When rhombohedral PdCo$_2$Sn$_4$ [R$\bar{3}$m] is calculated with r²SCAN+rVV10, the cell volume per atom is 18.6 Å³ per atom. When tetragonal TiHg [P4/nmm] is calculated with PET-MAD-S 1.6 (machine-learned potential), the softest optical mode frequency at q = 0 (negative if unstable) is 49.87 1/cm.